r2SCAN predicts that an O atom (bonded to 3 In; 3.42 Å from the defect) at an O vacancy (charge 0; the missing O was bonded to 2 In and 1 Ga; nearest metals In at 1.7 Å, In at 1.8 Å, Ga at 2.2 Å, Ga at 2.9 Å and In at 3.4 Å) in low-density a-InGaZnO₄ (ρ = 5.24 g/cm³) (remark: not checked against measurements; a learned potential made the glass; with the core hole its sign may differ) has an initial-state contribution to the O 1s binding energy shift from the average over O atoms in the defect-free film of -0.22 eV and an initial-state O 1s core-level shift (CLS) from the same atom's binding energy in the pristine structure of -0.35 eV.